First-principles data

## (0001) Co1 Fe4 Ga2 surface [No. 166]
BEEF-vdW, on RPBE's structures results
BEEF-vdW oxygen adsorption energy E_ads: 0.07 eV

## (111) As7 Bi1 Ga8 surface [No. 216]
r2SCAN results
remark: may be polar
surface energy: 0.89 J m⁻²

## Ba8 Pt5 [No. 38], H interstitial (Hᵢ)
r2SCAN results
binding energy of an extra hydrogen atom to the host lattice: 0.59 eV
lattice volume expansion due to a single hydrogen interstitial: 2.6 Å³
ΔM_tot of the cell on adding one H atom: 0.00 μ_B

## Ca7Ti8SnO24 [I-4m2]
HSE06 results
ΔHf: -3.12 eV/atom